DFT results

Mg₈Hg₃SnSe₁₂ (P1, no. 1), start: r²SCAN / GW (G₀W₀@r²SCAN) / calculated band gap 1.74 eV